Computed values

An O atom (bonded to 3 In and 1 Zn at 1.95 to 2.30 Å) in amorphous InGaZnO4 with a low mass density of 5.53 g cm⁻³ (quenched structure 1, no defects) was studied in r²SCAN (remark: such values missed their lab check; a learned potential made the glass), where its ¹⁷O NMR quadrupolar coupling parameter C_Q equals 3.08 MHz and its asymmetry parameter of the nuclear quadrupole interaction equals 0.66.

Within HSE06, C on O's site next to P on Si's site in alpha-quartz SiO2 in P3221 (charge +1, spin 1, about C1 symmetry, nucleus: O with 1 P at 1.53 Å and 1 Si at 1.68 Å, 2.66 Å from the atom with the most spin) is found to have a ¹⁷O HFC principal value Aii (lowest in magnitude) of -4.29 MHz, a ¹⁷O A-tensor eigenvalue of intermediate magnitude of -5.91 MHz, a largest-magnitude principal value of the ¹⁷O hyperfine tensor of -17.3 MHz and a core-polarization contribution to the ¹⁷O isotropic hyperfine coupling constant of 3.67 MHz.

SiH2(NEt2)2 adsorbed on chlorinated monoclinic HfO2(-111), with 2.3 terminal Cl and 6.9 bridging Cl per nm² (not dissociated, surface concentration 0.57E14 cm-2) was studied in HSE06-D3//r2SCAN+rVV10 (remark: not checked against measurements), where its adsorbate binding energy Eb (more negative = stronger binding) equals -0.86 eV.

Within HSE06 on r2SCAN geometries (VASP), interstitial Pd at the extrinsic stacking fault on (111) in silicon in Fd-3m, no. 227 (in the q = 0 charge state) (remark: not checked against measurements) is found to have a minimum segregation energy over sites in or beside the fault (negative for attraction) of -0.047 eV.

Within transition-state theory on optB88-vdW//r2SCAN+rVV10, the reaction C6H9* + H2 → hexyne + H* at a full inhibitor layer of 3-hexyne (bound by hexyne → C6H9* + ½ H2; 3.2 per nm²) on bare Ru(0001) (1.57 nm² cell, gas at 10 Pa) (remark: r2SCAN+rVV10 missed its lab check on layers' densities and losses; a barrierless path may exist; a higher saddle may lie on the way) is found to have a log10 of the first-order rate constant for reaction of the adsorbed species, in s⁻¹, at 250 °C of 10.8, a log10 of the backward rate constant (s⁻¹) at 250 °C of 8.1 and a log10 of the reactive sticking probability at 250 °C of -11.1.

Within PBEsol, the band of the Mo-O stretch of O bonded to Al and Mo (mixed with the bend of OH bonded to Mo; one mode per cell) at the reacting site after the step O-MoF5* + H2O → O-MoF4(OH)* + HF (earlier: MoF6 binds at O-H and loses F as HF) on surface-hydroxylated α-Al2O3(0001) with bridge-bonded OH at an areal density of 15.3 nm⁻² (1.4 nm² supercell) (remark: not checked against measurements; the product may have lower forms) is found to have an infrared intensity per cell for polarization perpendicular to the surface of 130 km/mol.